Calculated properties

According to rev-vdW-DF2, the reaction Al(CH3)2(Cp)* → Al(CH3)2* + (Cp)* on Al/Ir-terminated IrAl(110) (remark: this method missed its lab check; an adsorbate's ring lies on the surface, and has nearly left its metal) has an activation barrier from the adsorbed reactant of 0.57 eV.
At the harmonic transition-state theory on r2SCAN+rVV10//rev-vdW-DF2 level, the reaction Cu(P(CH3)3)(acac)* + H* → Cu(P(CH3)3)* + Hacac* on Al-terminated θ-CuAl2(001) precovered with 16.4 H per nm² (1.83 nm² cell, Hacac: acetylacetone (enol), acac: acetylacetonate) (remark: the same calculation in rev-vdW-DF2 missed its lab check on clean surfaces' barriers; the surface itself rearranges; a bond is so stretched that an adsorbate may be little more than its pieces; the layer rearranges into a higher form than its reference, and a lower one may exist; an adsorbed state may be short-lived; it may split as it lands; the barrier may be far too high, as the path may not begin at the reactant's lowest pose; may include a further rebuilding of the surface; only an estimate, as no saddle converged; may be too fast, as any rise to the separated fragments isn't counted) shows a log10 of the forward rate constant in s⁻¹ (200 °C, per site at unit coverages) of -10.4, a log10 of the forward rate constant in s⁻¹ (300 °C, per site at unit coverages) of -6.2 and a log10 of the forward rate constant in s⁻¹ (400 °C, per site at unit coverages) of -3.2.